Computed values

At the r²SCAN+SOC level, Pb substituting for Si (8-fold site) in Nb5Si4 (P63/mcm) (1 in 16) shows a density of states within about 0.4 eV of the Fermi level of 0.549 states/eV per atom.

According to DFT (PBEsol), a (10-10) slab of AlNiTh (P-62m) (d_slab = 6.0 Å) has a density of states within about 0.2 eV of the Fermi level of 0.852 states/eV per atom.

At the DFT (PBEsol) level, Al5CoRh4 (P4/mmm) shows a lowest optical phonon at the zone centre (negative if imaginary) of 82.30 cm⁻¹.

According to HISS+SOC, the (100) surface of Nb2Pd (Fmmm) (5.4 Å film) has a density of states within about 0.2 eV of the Fermi level of 0.501 states/eV per atom.

At the DFT (PBEsol) level, the (010) surface of LiVTiSe4 (Cm) (5.2 Å film) shows a surface energy of 0.61 J/m².

According to r²SCAN+D3(BJ)-ATM, a neutral Bi-site vacancy in rhombohedral TaBiBa2O6 (40-atom supercell, elemental reference states) (remark: doubtful: it includes the strain energy of another functional's geometry) has a formation energy of 4.72 eV.

According to DFT (LDA), the (100) surface of MgLaCu2Al (I-4m2) (4.1 Å film) has a work function of 3.23 eV.

According to r²SCAN+D3(BJ), a neutral Sn-site vacancy (site 1 of 2) in Sn3Zr2S10 (P-3m1) (45-atom supercell, elemental reference states) has a formation energy of 3.60 eV.

According to hybrid DFT (HSE06), Ga-site Cu in GaPt4Si (P4/mmm) (1 in every 4 substituted) has a density of states within about 0.4 eV of the Fermi level of 0.199 states/eV per atom.

According to PET-OMat-S (machine-learned potential), Ag7Au2 (P-62m) (remark: without LO-TO splitting) has a highest zone-center phonon of 154 cm⁻¹.

According to DFT (PBEsol), a (001) slab of CrB-type manganese monoboride (d_slab = 17.6 Å) has a calculated band gap of 0.00 eV. Experimentally, bulk MnB (Pnma) has a band gap of 0 eV (a metal, no gap).

According to PET-OMAD-S (machine-learned potential), SnZnAsSb (Cc) has a lowest optical phonon at the zone centre (negative if imaginary) of 47.79 cm⁻¹.

At the PET-OMAD-S (machine-learned potential) level, MoSc6As2 (P-62m) (remark: without LO-TO splitting) shows a highest zone-center phonon of 288 cm⁻¹.

At the hybrid DFT (HSE06) level, a neutral N-site vacancy (5-fold site) in Zr5N5O2 (C2/m) (periodic cell with 36 atoms) (remark: doubtful: the average over energy may be far from the value at the Fermi level itself, and can even change the other way) shows a density of states within about 0.4 eV of the Fermi level of 0.075 states/eV per atom.

According to hybrid DFT (HSE06), a slab model of the (110) surface of AlNiLaMg (~8 Å thick, indexed on the ordered crystal's axes) has a calculated band gap of 0.00 eV.

At the DFT (PBEsol) level, a neutral C-on-N antisite (next to 6 Hf) in Hf3Zr2CN4 (C2/m) (30-atom cell, from the pure elements) shows a formation energy of 1.35 eV.